Calculated properties

## sodium plutonium oxide Na3PuO4 in Cmmm, orthorhombic
r²SCAN results
ΔH_f: -2.41 eV atom⁻¹